* I4/mcm CuAl2(211) on Pna21 CdP2(100): r2SCAN+rVV10 minimum atom–atom distance between film and substrate 2.32 Å, dipole-induced potential shift at the interface 0.31 eV
* hexagonal C(0001)/PbS(100) interface: r2SCAN+rVV10 minimum atom–atom distance between film and substrate 3.53 Å, dipole-induced potential shift at the interface -0.04 eV
* Co2AlSi2(01-11)/InGaAs2(001) [zincblende (100)] interface: r2SCAN+rVV10 minimum atom–atom distance between film and substrate 2.38 Å, dipole-induced potential shift at the interface 0.40 eV
* cubic TaN(100)/GdInO3(10-10) interface: r2SCAN+rVV10 minimum atom–atom distance between film and substrate 1.80 Å, dipole-induced potential shift at the interface -0.60 eV
* Fe4N(110)/BaMg2P2(0001) interface: r2SCAN+rVV10 minimum atom–atom distance between film and substrate 2.29 Å, dipole-induced potential shift at the interface 1.08 eV
* P-6m2 TaN(10-10) on R-3m B6P(10-11): r2SCAN+rVV10 minimum atom–atom distance between film and substrate 1.54 Å, dipole-induced potential shift at the interface 0.78 eV
* LuS(100)/Li3N(10-10) interface: r2SCAN+rVV10 minimum atom–atom distance between film and substrate 2.38 Å, dipole-induced potential shift at the interface 1.42 eV
* TaB2(10-11)/AlP(110) interface: r2SCAN+rVV10 minimum atom–atom distance between film and substrate 1.97 Å, dipole-induced potential shift at the interface 0.02 eV
* PtCoO2(0001)/trigonal SiO2(01-11) interface: r2SCAN+rVV10 minimum atom–atom distance between film and substrate 1.96 Å, dipole-induced potential shift at the interface 0.50 eV
* TiN(100)/Sr3As4(010) interface: r2SCAN+rVV10 minimum atom–atom distance between film and substrate 2.75 Å, dipole-induced potential shift at the interface 0.10 eV
* CuAl(001)/ZnSe(100) interface: r2SCAN+rVV10 minimum atom–atom distance between film and substrate 2.44 Å, dipole-induced potential shift at the interface -0.25 eV
* Mo2N(001)/Mg3Sb2(10-11) interface: r2SCAN+rVV10 minimum atom–atom distance between film and substrate 2.11 Å, dipole-induced potential shift at the interface 0.40 eV
* Nb3Au(100)/cubic C(100) interface: r2SCAN+rVV10 minimum atom–atom distance between film and substrate 2.36 Å, dipole-induced potential shift at the interface -1.38 eV
* TmTl(100)/ZnAl2O4(100) interface: r2SCAN+rVV10 minimum atom–atom distance between film and substrate 2.12 Å, dipole-induced potential shift at the interface -1.08 eV
* SrHg(100)/Cs2Se3(010) interface: r2SCAN+rVV10 minimum atom–atom distance between film and substrate 2.94 Å
* Ta2Se3(10-1)/CsHgF3(100) interface: r2SCAN+rVV10 minimum atom–atom distance between film and substrate 2.04 Å, dipole-induced potential shift at the interface -0.22 eV